DFT results

| Formula | Space group | Case | Theory | Result |
|---|---|---|---|---|
| Sc2Zr3Co2 | C2/m | at 6 GPa | r2SCAN | average volume per atom 18 Å3/atom |
| molybdenum trioxide-II | P2_1/m | +3% strain along the [100] axis, no transverse cell relaxation | r²SCAN+rVV10 | E_strain 4.470 meV/atom; stress along the uniaxial loading direction (positive for tension) 3.926 GPa |